{"compound": "As3Sc2Ti (110)", "space_group": "No. 139", "system": "10.6 Å thick layer", "method": "r2SCAN+rVV10", "theoretical energy band gap [eV]": 0.0}
{"compound": "KHSe3", "space_group": "P-1", "method": "HISS", "theoretical energy band gap [eV]": 1.9}
{"compound": "BaAuO2", "space_group": "R-3m", "method": "optB86b-vdW", "theoretical energy band gap [eV]": 0.0}
{"compound": "Pb4SSe2Te", "space_group": "No. 11", "method": "hybrid DFT (HSE06)", "theoretical energy band gap [eV]": 0.9}
{"compound": "CoCu2Ni", "space_group": "No. 156", "method": "hybrid DFT (HSE06)", "theoretical energy band gap [eV]": 0.0}
{"compound": "Ba3Ge4", "space_group": "Immm", "method": "hybrid DFT (HSE06)", "theoretical energy band gap [eV]": 0.0}
{"compound": "CaAl2Te4", "system": "(100) film, about 12 Å thick (on the ordered crystal's own axes)", "method": "HSE12", "theoretical energy band gap [eV]": 2.6}
{"compound": "LuAlH4F2", "space_group": "I4/mmm", "method": "DD-r2SCANH", "theoretical energy band gap [eV]": 5.6}
{"compound": "Ga3InLa4 (11-20)", "space_group": "No. 166", "system": "13.3 Å thick layer", "method": "DFT (PBEsol)", "theoretical energy band gap [eV]": 0.0}
{"compound": "InMg7Sn2", "space_group": "No. 139", "method": "MS-B86bl", "theoretical energy band gap [eV]": 0.0}
{"compound": "CrPdP", "system": "(10-10) film, about 11 Å thick", "method": "rev-vdW-DF2", "theoretical energy band gap [eV]": 0.0}
{"compound": "CoGe2NiZr2", "space_group": "No. 26", "method": "hybrid DFT (HSE06)", "theoretical energy band gap [eV]": 0.0}